| Compound | Symmetry | Functional | Highest Gamma-point phonon wavenumber of the calculated cell [1/cm] | Mixing enthalpy with respect to R3m AgCrSeTe and R3m AgCrSTe [meV/atom] |
|---|---|---|---|---|
| Ag3Cr3SeS2Te3 | #8 | PET-OMat-S (machine-learned potential) | 253.2 | -0.503 |